First-principles data

According to r2SCAN meta-GGA, Mn2TaSe4 (P-1) has a net magnetization of 0.00 Bohr magnetons per atom.
At the r²SCAN+rVV10 level, Bi₃MnSe₆ (R3, #146) shows a net magnetization of 0.40 Bohr magnetons per atom.
According to r²SCAN+rVV10, C₁₀H₁₂CdCl₂CuN₄O₇ (P1̄, #2) has a net magnetization of 0.03 Bohr magnetons per atom.
According to r2SCAN meta-GGA, Mo₂Mn₆P₃ (Pmmn, #59) has a net magnetization of 0.00 Bohr magnetons per atom.